Simulation summary

When MnCr2WO8 [Immm] is calculated with r2SCAN+U, the crystal density is 6.44 g/cm³ and the decomposition energy (negative if stable) is 42 meV/atom.